Crystal, Symmetry, Case, Method, Remark, Result
tetragonal Ta5Ni4P4, I4/m, at the r2SCAN equilibrium geometry, r²SCAN + spin-orbit coupling + Boltzmann transport with a constant relaxation time, the same calculation in r2SCAN missed its lab check on Hall coefficients for a constant mean free path, ordinary Hall coefficient R0 at 295 K in a weak field parallel to a (negative for electron-like carriers) 1.85 ×10⁻¹⁰ m³/C; initial slope dρ_H/dB of the ordinary Hall resistivity at 295 K for B ∥ c (negative if electron-like) -1.20 ×10⁻¹⁰ m³/C; direction-averaged ordinary low-field Hall coefficient RH at 295 K (negative for electrons) 0.831 ×10⁻¹⁰ m³/C
cubic MgCu4Sn, F-43m, at the r2SCAN equilibrium geometry, PBEsol + Boltzmann transport with a constant relaxation time, the same calculation in r2SCAN missed its lab check on Hall coefficients for a constant mean free path; the mean Hall coefficient's sign depends on the scattering that is assumed, ordinary low-field Hall coefficient RH at 295 K (negative for electrons) -2.24 ×10⁻¹⁰ m³/C
AuTlSb, Pna21, "r2SCAN structure, axes c < a < b", PBEsol + Boltzmann transport with a constant relaxation time, "the same calculation in r2SCAN missed its lab check on Hall coefficients for a constant mean free path; without dispersion, so weakly bound layers or chains may lie too far apart; so anisotropic that a polycrystal's value can lie far from the mean", ordinary Hall coefficient R0 at 295 K in a weak field parallel to a (negative for electron-like carriers) 23.0 ×10⁻¹⁰ m³/C; ordinary Hall effect (OHE) coefficient in a weak b-axis magnetic field at 295 K (negative for electrons) 23.2 ×10⁻¹⁰ m³/C; initial slope dρ_H/dB of the ordinary Hall resistivity at 295 K for B ∥ c (negative if electron-like) 18.6 ×10⁻¹⁰ m³/C; direction-averaged ordinary low-field Hall coefficient RH at 295 K (negative for electrons) 21.6 ×10⁻¹⁰ m³/C
AuCu3-type YPt3, -, at the r2SCAN equilibrium geometry, r²SCAN + spin-orbit coupling + Boltzmann transport with a constant mean free path, the same calculation in r2SCAN missed its lab check, ordinary low-field Hall coefficient RH at 295 K (negative for electrons) 3.01 ×10⁻¹⁰ m³/C
LaPt2B, P6222, r2SCAN structure, LAK + Boltzmann transport with a constant mean free path, the same calculation in r2SCAN missed its lab check; a component's sign depends on the scattering that is assumed, ordinary Hall coefficient R0 at 295 K in a weak field parallel to a (negative for electron-like carriers) 1.09 ×10⁻¹⁰ m³/C; initial slope dρ_H/dB of the ordinary Hall resistivity at 295 K for B ∥ c (negative if electron-like) -19.8 ×10⁻¹⁰ m³/C; direction-averaged ordinary low-field Hall coefficient RH at 295 K (negative for electrons) -5.87 ×10⁻¹⁰ m³/C
hexagonal barium zirconium selenide, P6_3/mmc, at the r2SCAN equilibrium geometry, PBEsol + Boltzmann transport with a constant mean free path, "the same calculation in r2SCAN missed its lab check; without dispersion, so weakly bound layers or chains may lie too far apart; its Fermi surface is small, so slight doping could change this greatly; it has a gap, or nearly one, in some functional, so may be no metal; the mean Hall coefficient's sign depends on the scattering that is assumed; may not be converged", ordinary Hall coefficient R0 at 295 K in a weak field parallel to a (negative for electron-like carriers) -115 ×10⁻¹⁰ m³/C; initial slope dρ_H/dB of the ordinary Hall resistivity at 295 K for B ∥ c (negative if electron-like) 191 ×10⁻¹⁰ m³/C; direction-averaged ordinary low-field Hall coefficient RH at 295 K (negative for electrons) -12.8 ×10⁻¹⁰ m³/C
tetragonal BaPtGe3, I4mm, at the r2SCAN equilibrium geometry, PBEsol + Boltzmann transport with a constant mean free path, the same calculation in r2SCAN missed its lab check; a component's sign depends on the scattering that is assumed, ordinary Hall coefficient R0 at 295 K in a weak field parallel to a (negative for electron-like carriers) 0.127 ×10⁻¹⁰ m³/C; initial slope dρ_H/dB of the ordinary Hall resistivity at 295 K for B ∥ c (negative if electron-like) 4.39 ×10⁻¹⁰ m³/C; direction-averaged ordinary low-field Hall coefficient RH at 295 K (negative for electrons) 1.55 ×10⁻¹⁰ m³/C
tetragonal ZrTi2Ga4, I4/mmm, at the r2SCAN equilibrium geometry, PBEsol + Boltzmann transport with a constant mean free path, the same calculation in r2SCAN missed its lab check; so anisotropic that a polycrystal's value can lie far from the mean, ordinary Hall coefficient R0 at 295 K in a weak field parallel to a (negative for electron-like carriers) 3.10 ×10⁻¹⁰ m³/C; initial slope dρ_H/dB of the ordinary Hall resistivity at 295 K for B ∥ c (negative if electron-like) 1.44 ×10⁻¹⁰ m³/C; direction-averaged ordinary low-field Hall coefficient RH at 295 K (negative for electrons) 2.54 ×10⁻¹⁰ m³/C
Ni3Sn-type La3Al, -, at the r2SCAN equilibrium geometry, PBEsol + Boltzmann transport with a constant mean free path, the same calculation in r2SCAN missed its lab check; a component's sign depends on the scattering that is assumed, ordinary Hall coefficient R0 at 295 K in a weak field parallel to a (negative for electron-like carriers) -0.399 ×10⁻¹⁰ m³/C; initial slope dρ_H/dB of the ordinary Hall resistivity at 295 K for B ∥ c (negative if electron-like) -3.64 ×10⁻¹⁰ m³/C; direction-averaged ordinary low-field Hall coefficient RH at 295 K (negative for electrons) -1.48 ×10⁻¹⁰ m³/C
cubic Ir3Ge7, Im-3m, at the r2SCAN equilibrium geometry, r²SCAN + spin-orbit coupling + Boltzmann transport with a constant mean free path, the same calculation in r2SCAN missed its lab check, ordinary low-field Hall coefficient RH at 295 K (negative for electrons) 81.0 ×10⁻¹⁰ m³/C
CsCl-type CaTl, Pm-3m, -, PBEsol + Boltzmann transport with electron-phonon scattering, the same calculation in r2SCAN missed its lab check on Hall coefficients for a constant mean free path, ordinary low-field Hall coefficient RH at 295 K (negative for electrons) 0.829 ×10⁻¹⁰ m³/C; lattice-scattering-limited Hall mobility at 295 K 5.6 cm² V⁻¹ s⁻¹
orthorhombic LaOs2B2, Fddd, r2SCAN-optimized geometry with lattice parameters a < b < c, r²SCAN + spin-orbit coupling + Boltzmann transport with a constant mean free path, the same calculation in r2SCAN missed its lab check; the mean Hall coefficient's sign depends on the scattering that is assumed; so anisotropic that a polycrystal's value can lie far from the mean, ordinary Hall coefficient R0 at 295 K in a weak field parallel to a (negative for electron-like carriers) -1.15 ×10⁻¹⁰ m³/C; ordinary Hall effect (OHE) coefficient in a weak b-axis magnetic field at 295 K (negative for electrons) 1.43 ×10⁻¹⁰ m³/C; initial slope dρ_H/dB of the ordinary Hall resistivity at 295 K for B ∥ c (negative if electron-like) 3.65 ×10⁻¹⁰ m³/C; direction-averaged ordinary low-field Hall coefficient RH at 295 K (negative for electrons) 1.31 ×10⁻¹⁰ m³/C
Pd5As, C2/m, "r2SCAN structure, axes a < b < c", r²SCAN + spin-orbit coupling + Boltzmann transport with a constant mean free path, the same calculation in r2SCAN missed its lab check, direction-averaged ordinary low-field Hall coefficient RH at 295 K (negative for electrons) -0.640 ×10⁻¹⁰ m³/C
tetragonal LaNi2B2C (lanthanum nickel borocarbide), I4/mmm, at the r2SCAN equilibrium geometry, LAK + Boltzmann transport with a constant mean free path, the same calculation in r2SCAN missed its lab check; a component's sign depends on the scattering that is assumed, ordinary Hall coefficient R0 at 295 K in a weak field parallel to a (negative for electron-like carriers) -1.18 ×10⁻¹⁰ m³/C; initial slope dρ_H/dB of the ordinary Hall resistivity at 295 K for B ∥ c (negative if electron-like) 0.042 ×10⁻¹⁰ m³/C; direction-averaged ordinary low-field Hall coefficient RH at 295 K (negative for electrons) -0.770 ×10⁻¹⁰ m³/C
tetragonal Nb3Au2, I4/mmm, at the r2SCAN equilibrium geometry, r²SCAN + Boltzmann transport with a constant relaxation time, this method missed its lab check on Hall coefficients for a constant mean free path, ordinary Hall coefficient R0 at 295 K in a weak field parallel to a (negative for electron-like carriers) 2.28 ×10⁻¹⁰ m³/C; initial slope dρ_H/dB of the ordinary Hall resistivity at 295 K for B ∥ c (negative if electron-like) 1.68 ×10⁻¹⁰ m³/C; direction-averaged ordinary low-field Hall coefficient RH at 295 K (negative for electrons) 2.08 ×10⁻¹⁰ m³/C
MgZn2-type BaMg2, -, at the r2SCAN equilibrium geometry, HSE06 + Boltzmann transport with a constant mean free path, the same calculation in r2SCAN missed its lab check; so anisotropic that a polycrystal's value can lie far from the mean, ordinary Hall coefficient R0 at 295 K in a weak field parallel to a (negative for electron-like carriers) 6.21 ×10⁻¹⁰ m³/C; initial slope dρ_H/dB of the ordinary Hall resistivity at 295 K for B ∥ c (negative if electron-like) 8.12 ×10⁻¹⁰ m³/C; direction-averaged ordinary low-field Hall coefficient RH at 295 K (negative for electrons) 6.85 ×10⁻¹⁰ m³/C